DD-r²SCAN gives a vacancy–W defect pair (Va<sub>Hf</sub>–W<sub>Hf</sub>) in monoclinic hafnium oxide [P2<sub>1</sub>/c] (total spin moment of 0 μB in the 0 charge state and 1 μB in the -1 charge state) (remark: one charge is never the lowest (negative U)) a transition level above valence band (0/-1) of 1.69 eV and a transition level below conduction band (0/-1) of 4.89 eV.